{"formula": "Pb₁₂S₁₀TeSe", "sg": "C2/m", "xc": "PBEsol", "remark": "doubtful: the gap is so narrow that the bands may be inverted", "effective mass of electrons [m0]": 0.12}
{"formula": "Ca₂HgBr₆", "sg": "C2/m", "case": "ultrathin sheet, layer count 3", "xc": "r2SCAN+D3(BJ)", "effective mass of electrons [m0]": 0.51}
{"formula": "BaCa4Te5", "sg": "C2/m", "xc": "r2SCAN", "remark": "doubtful", "effective mass of electrons [m0]": 0.38}
{"formula": "WSTe", "sg": "R3m", "xc": "r2SCAN+D3(BJ)", "effective mass of electrons [m0]": 0.64}
{"formula": "magnesium orthogermanate (Mg₂GeO₄)", "sg": "Fddd", "xc": "PBEsol", "effective mass of electrons [m0]": 0.33}
{"formula": "Sr3Bi2", "sg": "R-3c", "xc": "r2SCAN+SOC", "effective mass of electrons [m0]": 0.13}
{"formula": "CdHgGeTe4", "sg": "C2", "xc": "r2SCAN", "effective mass of electrons [m0]": 0.14}
{"formula": "ordered Si₀.₇₅Ge₀.₂₅S₂", "sg": "P1", "xc": "r2SCAN+D3(BJ)", "effective mass of electrons [m0]": 1.00}
{"formula": "ordered Ba₀.₅Sr₀.₅Bi₂O₄", "sg": "Cm", "xc": "LDA", "effective mass of electrons [m0]": 0.45}
{"formula": "ZnCdAc4O8", "sg": "Cmmm", "xc": "PBEsol", "remark": "doubtful: it relaxed to a cell whose proportions differ from the given one's by over 8%", "effective mass of electrons [m0]": 0.51}
{"formula": "Ga2Al3SbP4", "sg": "Cm", "xc": "r2SCAN", "effective mass of electrons [m0]": 0.35}
{"formula": "Zn3CdSSe2Te", "sg": "Ima2", "xc": "r2SCAN", "effective mass of electrons [m0]": 0.13}